First-principles data

- non-crystalline hafnium lanthanum zirconium oxide (La/(Hf+La+Zr) = 0.31, Zr/(Hf+La+Zr) = 0.08): r2SCAN with HSE06's shift (remark: a learned potential made the glass) computed Tauc gap 5.35 eV, refractive index at 633 nm 2.080
- non-crystalline Te-Ge-Se (35 at.% Ge and 22.1 at.% Se, balance Te): a learned potential ρ$_{mass}$ 4.954 g cm⁻³, number density (ρ$_N$) 30.56 atoms/nm³, MCN 2.755
- non-crystalline Ge-S-Sn (35 at.% S and 15 at.% Sn, balance Ge): r2SCAN with HSE06's shift (remark: a learned potential made the glass; this method failed a lab check: Tauc gap, between like materials) computed Tauc gap 0.641 eV
- amorphous Ge50Si10Se40: r2SCAN+rVV10 (remark: a learned potential made the glass) mass density ρ$_m$ 4.552 g cm⁻³, Young's modulus 42.1 GPa, average coordination number Z 3.19, bond length averaged over all bonds 2.438 Å, formation energy per atom (E$_{form}$) -0.0834 eV per atom
- non-crystalline BAlON (24.2 at.% B, 19 at.% Al, 40.9 at.% O and 15.9 at.% N): r2SCAN with HSE06's shift (remark: a learned potential made the glass) computed Tauc gap 5.30 eV, refractive index at 633 nm 1.695
- non-crystalline germanium titanium aluminum tellurium oxide (Ge/(Ge+Ti+Al+Te) = 0.25, Ti/(Ge+Ti+Al+Te) = 0.12, Al/(Ge+Ti+Al+Te) = 0.07): r²SCAN (remark: a learned potential made the glass) static relative permittivity 17.3
- amorphous C63H37 at 1.638 g/cm³: r2SCAN+rVV10 (remark: a learned potential made the glass) Young's modulus 81.7 GPa, average coordination number Z 3.22, bond length averaged over all bonds 1.443 Å, formation energy per atom (E$_{form}$) 0.175 eV per atom, calculated pressure 1.8 GPa
- non-crystalline SiC$_{0.5}$N$_{0.423}$ (ρ = 2.843 g/cm³): r2SCAN+rVV10 (remark: a learned potential made the glass) Young's modulus 263 GPa, bond length averaged over all bonds 1.908 Å, formation energy per atom (E$_{form}$) -0.281 eV per atom, calculated pressure -7.0 GPa
- non-crystalline hafnium yttrium silicon oxide (Y/(Hf+Y+Si) = 0.35, Si/(Hf+Y+Si) = 0.06): r2SCAN+rVV10 (remark: a learned potential made the glass) mass density ρ$_m$ 7.632 g cm⁻³, Young's modulus 124 GPa, mean coordination of the cations 6.28, bond length averaged over all bonds 2.159 Å, formation energy per atom (E$_{form}$) -3.75 eV per atom
- non-crystalline SiMgON (23.2 at.% Si, 20.6 at.% Mg, 34.9 at.% O and 21.4 at.% N): r²SCAN (remark: a learned potential made the glass) static relative permittivity 8.61
- non-crystalline Se-Ge-S-Sn (27 at.% Ge, 20 at.% S and 13 at.% Sn, balance Se): r2SCAN+rVV10 (remark: a learned potential made the glass) mass density ρ$_m$ 4.367 g cm⁻³, Young's modulus 21.4 GPa, average coordination number Z 2.74, bond length averaged over all bonds 2.460 Å, formation energy per atom (E$_{form}$) -0.267 eV per atom
- non-crystalline SiAlYON (20.6 at.% Si, 12.5 at.% Al, 7.3 at.% Y, 37.6 at.% O and 22.1 at.% N): a learned potential ρ$_{mass}$ 3.345 g cm⁻³, number density (ρ$_N$) 81.54 atoms/nm³, average cation CN 4.557
- non-crystalline lanthanum hafnium tantalum oxide (Hf/(La+Hf+Ta) = 0.27, Ta/(La+Hf+Ta) = 0.23): r2SCAN with HSE06's shift (remark: a learned potential made the glass) computed Tauc gap 5.23 eV, refractive index at 633 nm 2.047
- amorphous Fe85B15: r²SCAN (remark: a learned potential made the glass) mass density ρ$_m$ 7.419 g cm⁻³, average coordination number Z 12.2, bond length averaged over all bonds 2.500 Å, formation energy per atom (E$_{form}$) 0.0642 eV per atom
- amorphous Al53Hf47 oxide: r2SCAN with HSE06's shift (remark: a learned potential made the glass) computed Tauc gap 5.83 eV, refractive index at 633 nm 1.900
- non-crystalline yttrium aluminum zirconium oxide (Y$_{0.9}$Al$_{0.05}$Zr$_{0.05}$O$_{1.525}$): r2SCAN with HSE06's shift (remark: a learned potential made the glass) computed Tauc gap 5.34 eV, refractive index at 633 nm 1.985
- non-crystalline ZrHfAlON (15.1 at.% Zr, 11.8 at.% Hf, 9.9 at.% Al, 52.5 at.% O and 10.7 at.% N): r2SCAN with HSE06's shift (remark: a learned potential made the glass) computed Tauc gap 3.92 eV, refractive index at 633 nm 2.188
- non-crystalline silicon aluminum calcium oxide (Si$_{0.76}$Al$_{0.16}$Ca$_{0.08}$O$_{1.84}$): r2SCAN+rVV10 (remark: a learned potential made the glass) mass density ρ$_m$ 2.431 g cm⁻³, Young's modulus 77.2 GPa, mean coordination of the cations 4.15, bond length averaged over all bonds 1.730 Å, formation energy per atom (E$_{form}$) -3.03 eV per atom
- non-crystalline hafnium aluminum tantalum oxide (Al/(Hf+Al+Ta) = 0.23, Ta/(Hf+Al+Ta) = 0.07): r2SCAN+rVV10 (remark: a learned potential made the glass) mass density ρ$_m$ 8.121 g cm⁻³, Young's modulus 147 GPa, mean coordination of the cations 5.96, bond length averaged over all bonds 2.046 Å, formation energy per atom (E$_{form}$) -3.57 eV per atom
- amorphous Mg52Si48 oxide: HSE06 (remark: a learned potential made the glass) computed bandgap with tail states 5.14 eV
- amorphous In49Zn32Sn19 oxide: r²SCAN (remark: a learned potential made the glass) static relative permittivity 14.6
- non-crystalline silicon strontium boron titanium oxide (Sr/(Si+Sr+B+Ti) = 0.27, B/(Si+Sr+B+Ti) = 0.24, Ti/(Si+Sr+B+Ti) = 0.2): r2SCAN+rVV10 (remark: a learned potential made the glass) bond length averaged over all bonds 2.039 Å, formation energy per atom (E$_{form}$) -3.06 eV per atom
- non-crystalline Se-Si-Ge-Sb (28 at.% Si, 15 at.% Ge and 9 at.% Sb, balance Se): r2SCAN with HSE06's shift (remark: a learned potential made the glass) refractive index at 1550 nm 2.862
- non-crystalline Te-Se-As (37 at.% Se and 23 at.% As, balance Te): a learned potential ρ$_{mass}$ 4.940 g cm⁻³, number density (ρ$_N$) 30.51 atoms/nm³, MCN 2.298
- non-crystalline silicon titanium lithium oxide (Ti/(Si+Ti+Li) = 0.24, Li/(Si+Ti+Li) = 0.15): r2SCAN+rVV10 (remark: a learned potential made the glass) mass density ρ$_m$ 2.583 g cm⁻³, Young's modulus 62.1 GPa, mean coordination of the cations 4.13, bond length averaged over all bonds 1.740 Å, formation energy per atom (E$_{form}$) -2.99 eV per atom
- non-crystalline bismuth lead zirconium oxide (Pb/(Bi+Pb+Zr) = 0.36, Zr/(Bi+Pb+Zr) = 0.14): r²SCAN (remark: a learned potential made the glass) static relative permittivity 22.4
- non-crystalline zinc tin gallium indium oxide (Sn/(Zn+Sn+Ga+In) = 0.23, Ga/(Zn+Sn+Ga+In) = 0.22, In/(Zn+Sn+Ga+In) = 0.2): r2SCAN with HSE06's shift (remark: a learned potential made the glass) refractive index at 633 nm 2.046
- non-crystalline AsSbSe$_3$: r²SCAN (remark: a learned potential made the glass) static relative permittivity 17.1
- non-crystalline indium gallium germanium oxide (Ga/(In+Ga+Ge) = 0.3, Ge/(In+Ga+Ge) = 0.11): r2SCAN+rVV10 (remark: a learned potential made the glass) mass density ρ$_m$ 6.171 g cm⁻³, Young's modulus 110 GPa, mean coordination of the cations 5.27, bond length averaged over all bonds 2.055 Å, formation energy per atom (E$_{form}$) -1.85 eV per atom
- amorphous Hf53Ba35Zr12 oxide: r²SCAN (remark: a learned potential made the glass) static relative permittivity 16.7
- amorphous In51Sn35Mg14 oxide: r2SCAN with HSE06's shift (remark: a learned potential made the glass) refractive index at 633 nm 2.061
- non-crystalline lanthanum titanium silicon oxide (Ti/(La+Ti+Si) = 0.29, Si/(La+Ti+Si) = 0.11): r²SCAN (remark: a learned potential made the glass) static relative permittivity 23.2